DFT results

| Compound | Space group | Case | Functional | Remark | Result |
|---|---|---|---|---|---|
| hexagonal tantalum disilicide (TaSi2) | #180 | bound N–vacancy pair, with the vacancy on the Si site,, vacancy creation plus N insertion beside 1 Si and 2 Ta, NH3 dissociating to supply N and give off H2, removed Si at the pure element's chemical potential | RPBE on rescaled r2SCAN geometries | not checked against measurements | solution energy E_sol excluding zero-point energy 3.61 eV; heat of solution with the ZPE correction calculated in r2SCAN 3.20 eV |
| otherwise clean Si(001)-2×1, with its top layer of Ge | - | reaction SbH* → Sb* + H* (decomposition of an adsorbed fragment; the group's H moves to a surface Ge atom that is bonded to its site) bridging neighbouring atoms of two dimers in one row (Ge and Ge), 2.36 nm² cell | RPBE//r2SCAN+rVV10 | not checked against measurements | reaction energy (to the product, at the best site found) -0.87 eV |
| α-Al2O3 | R-3c | Cl on O's site next to Ga on Al's site, charge -1, atom: Cl with 3 Al at 2.13 to 2.23 Å, 1 Ga at 2.55 Å and 4 O at 2.69 to 2.74 Å, part of the defect | r2SCAN ΔSCF | such values missed their lab check, which had only other elements | ΔEB(Cl 2p) relative to Cl_O (q = +1) -1.62 eV; initial-state contribution to the Cl 2p core-level shift relative to substitutional Cl on the O site in charge state +1 -1.42 eV; Cl 2p XPS shift due to final-state effects (referenced to chlorine substituting for oxygen in the +1 charge state) -0.20 eV |
| enolic hexafluoroacetylacetone on pristine MgO(100) | - | associative (non-dissociative) adsorption at 0.71 nm⁻² | r2SCAN+rVV10 | at best metastable, as a reacted form is lower in r2SCAN+rVV10; a bond of the surface opens | q_ads (Bader, net) -0.51 e; E_vac(after adsorption) − E_vac(before adsorption) 0.98 eV |
| chd adsorbed on Ir(111) precovered with 1.9 (Cp) per nm² | - | 1.61 nm² cell, chd: 1,3-cyclohexadiene | rev-vdW-DF2 | this method missed its lab check on clean surfaces; the layer has a lower arrangement that the search missed; the clean surface's cell may differ in width | ΔΔE_ads vs. clean surface (positive = weaker binding) 0.37 eV |
| the reaction SiH3N(CH3)2* → SiH2N(CH3)2* + H* on Si-terminated NbSi2(10-12) precovered with 6.5 Br per nm² | - | 1.53 nm² cell | optB88-vdW//rev-vdW-DF2 | the same calculation in rev-vdW-DF2 missed its lab check on clean surfaces' barriers; the surface itself rearranges; the layer rearranges into a higher form than its reference, and a lower one may exist; getting through the layer probably has a higher barrier | Ea from the adsorbed reactant 0.70 eV; transition-state energy relative to the gas-phase reactant 0.15 eV |
| SiO2(101) (α-cristobalite, 4.9 single silanols/nm²) | - | band of the C-C stretch of CH bonded to two C and Ru (mixed with the bend of CH bonded to two C and Ru; the higher in wavenumber of 2 such; 2 modes per cell) at the reacting site before the step O-Ru(C5H5)(CO)2* + H2O → O-Ru(OH)(CO)2* + CpH (earlier: RuCpEt(CO)2 binds at O-H and loses Et as C2H6), slab model with a cell area of 1.6 nm² | rev-vdW-DF2 | - | average bond length for the stretching mode 1.433 Å |
| m-zirconium(IV) oxide | - | Ge_Zr–Ti_Zr, ground-state configuration in each charge state | HSE06 | the pair may not be bound; the supercell may bias an open shell's anisotropy; not checked against measurements | ΔEf (q = -3, EF = E_VBM) at a hydrostatic volume change ΔV/V0 = -1.5% 181 meV; ΔEf (q = -3, EF = E_VBM) at a hydrostatic volume change ΔV/V0 = +1.5% -131 meV; strain-induced shift in formation energy under -2% in-plane biaxial strain on (001), q = -3, EF = E_VBM 429 meV; strain-induced shift in formation energy under +2% in-plane biaxial strain on (001), q = -3, EF = E_VBM -361 meV; strain-induced shift in formation energy for charge state q = -3 with EF at the valence band maximum, uniaxial stress along [100], ε = -1% 160 meV; strain-induced shift in formation energy for charge state q = -3 with EF at the valence band maximum, uniaxial stress along [100], ε = +1% -158 meV |
| amorphous oxide of In and Zn in the atomic ratio 2:1 | - | In atom (bonded to 6 O at 2.08 to 2.30 Å), no defects, quench #3 | r2SCAN with semicore states | such values missed their lab check, which had only other elements; a learned potential made the glass | ¹¹⁵In C_Q -173 MHz |
| hydroxylated monoclinic HfO2(-111), with 2.3 terminal OH and 2.3 bridging OH per nm² | - | band of the bend of OH bonded to two Hf (the lower in wavenumber of 2 such; one mode per cell) at the reacting site before the step O-H* + InMe3 → O-InMe2* + CH4, 1.3 nm² cell | r2SCAN+rVV10 | such values missed their lab check in r2SCAN+rVV10 | band position (harmonic approximation) 943 cm-1; harmonic band position after H → D exchange 686 cm-1 |
| initially bare Ag(111), after adsorbing 13.9 Br per nm² | - | 0.86 nm² cell | r2SCAN+rVV10 | a rebuilt layer, which a real surface needn't reach; from a provisional projection | ICOHP prior to modification, averaged over the intact Ag–Ag back bonds of a lifted surface Ag that ends up bound to 4 added Br -0.62 eV; average ICOHP per intact back bond to Ag on the modified surface (raised surface Ag coordinated by 4 added Br) -0.35 eV |
| [CrO3(C2H4O2)] dissolved in water | - | tetrahedral, singlet, ligand bound by 1 carboxyl O, protonated at carboxyl O; ligand, in any protonation state: acetate | ωB97M-V/SMD//B3LYP-D4 with no outer waters | - | ε_HOMO -11.101 eV; lowest virtual orbital energy εL (possibly a diffuse state) -1.084 eV; continuum solvation free energy ΔG_solv -71.4 kJ mol⁻¹; dipole moment μ 10.32 D |
| m-HfO2(001)/a-SiO2 heterostructure | - | Hf atom (bonded to 6 O at 2.04 to 2.17 Å; 2.1 Å from the defect's centre; 1.6 Å into the monoclinic HfO2 from the interface) at an O vacancy (charge +2; 0.7 Å into the monoclinic HfO2 from the interface) in a stack | r2SCAN ΔSCF on HSE06 geometries | atoms' shifts narrowly missed their lab check; one small model of the interface; the frozen core made Hf's shifts 21% too large in test molecules | change in the same atom's Hf 4f binding energy on introducing the defect 1.18 eV |
| IrO2 | P42/mnm | Sc on Ir's site | PBEsol on r2SCAN geometries | not checked against measurements | heat of solution of scandium (references: bulk Sc and bulk Ir) -6.50 eV |
| reaction Ru(cymene)(chd)* → Ru(cymene)* + chd* on Ru(10-15) precovered with 5.9 NH per nm² | - | 1.69 nm² cell, chd: 1,3-cyclohexadiene, cymene: p-cymene | optB88-vdW//rev-vdW-DF2 | the same calculation in rev-vdW-DF2 missed its lab check on clean surfaces' barriers; the layer rearranges into a higher form than its reference, and a lower one may exist; the search may have missed a lower arrangement of the layer | transition-state energy relative to the gas-phase reactant -2.22 eV; change in apparent activation energy relative to the clean surface, both measured from the gas phase 2.89 eV |
| W(110) (one adatom) | - | reaction W(CO)2* → W(CO)2(g) at the added W atom (originally bonded to 4 W), in-plane supercell area: 1.77 nm2 | r2SCAN+rVV10 | not checked against measurements; a state may be metastable | etch product desorption energy 8.37 eV |